First-principles data

compound & symmetry & case & theory & remark & surface energy [J/m²] \\
\hline
GaInS₂ & #31 & (100) surface plane, 5.7 Å thick layer & LAK & doubtful: it includes the strain energy of another functional's geometry & 0.69 \\
PtTe₂ (platinum ditelluride) & #164 & (10-10) surface plane, 3.5 Å thick layer & PET-MAD-S 1.6 (machine-learned potential) & - & 0.34 \\
Ni₄Co & #12 & (001) surface plane, 10.5 Å thick layer & WC & doubtful: it includes the strain energy of another functional's geometry & 3.02 \\
GaScN₂ & #166 & (10-10) surface plane, 4.5 Å thick layer & PBE & - & 2.02 \\